{"compound": "ZrTiSe2Te2", "system": "Ta substituting for Zr in a sheet, 1 in 12", "method": "LDA", "computed HOMO-LUMO gap [eV]": 0.000}